{"formula": "Cu₂PbS₃", "sg": "#9", "xc": "HSE06", "calculated energy gap [eV]": 0.00}
{"formula": "MgV₂O₆·2H₂O", "sg": "#12", "case": "(001) face", "xc": "r2SCAN+rVV10", "surface energy γ [J m-2]": 0.71}
{"formula": "InHg₂CuS₄", "sg": "#31", "xc": "r²SCAN", "calculated energy gap [eV]": 0.00}
{"formula": "Al2Ti8N7", "sg": "R-3m", "xc": "r²SCAN", "volume per atom [Å³/atom]": 10.8}
{"formula": "Nb₂TaGe₆", "sg": "#21", "xc": "r²SCAN", "B_0 [GPa]": 158}
{"formula": "Zr₄LuLa₂S₁₀", "sg": "#63", "xc": "r²SCAN", "density [g/cm^3]": 5.23, "energy above the convex hull of competing phases [meV per atom]": 83, "cohesive energy E_c [eV atom⁻¹]": 5.85, "electronic density of states at the Fermi level N(E_F) [per eV per atom]": 0.39}
{"formula": "Al₃Au₂Pd₃Ni", "sg": "#107", "xc": "r²SCAN", "volume per atom [Å³/atom]": 14.5}
{"formula": "In₉RbAs₈Te₂", "sg": "#115", "xc": "r2SCAN+rVV10", "calculated energy gap [eV]": 0.14}
{"formula": "As2S9", "sg": "R32", "case": "(0001) surface", "xc": "r2SCAN+rVV10", "surface energy γ [J m-2]": 0.07}
{"formula": "V₂CuO₆", "sg": "#64", "xc": "HSE06", "calculated energy gap [eV]": 2.58}
{"formula": "NH₄Cu₂Mg₂Br₇", "sg": "#7", "xc": "HSEsol", "calculated min. direct gap [eV]": 3.53, "density [g/cm^3]": 3.54, "energy above the convex hull of competing phases [meV per atom]": 40}
{"formula": "Al₃La₂SrO₉", "sg": "#164", "xc": "r²SCAN", "remark": "the magnetic order is undecided", "largest local moment [μ_B]": 0.12, "saturation magnetization [T]": 0.07, "modulus of the electron spin polarization P(E_F) [%]": 61}
{"formula": "CoGaS3", "sg": "P321", "xc": "r2SCAN+rVV10", "density [g/cm^3]": 4.05, "energy above the convex hull of competing phases [meV per atom]": 96, "cohesive energy E_c [eV atom⁻¹]": 4.03}
{"formula": "TiO₇N₂", "sg": "#36", "xc": "r2SCAN+U+rVV10", "B_0 [GPa]": 29}
{"formula": "Na3Mo3Sb2As", "sg": "P21/m", "xc": "HSEsol", "calculated min. direct gap [eV]": 0.41, "density [g/cm^3]": 5.59, "energy above the convex hull of competing phases [meV per atom]": 41}
{"formula": "GaSrSbO", "sg": "#62", "xc": "r2SCAN+rVV10", "shear modulus [GPa]": 19, "elastic modulus [GPa]": 50}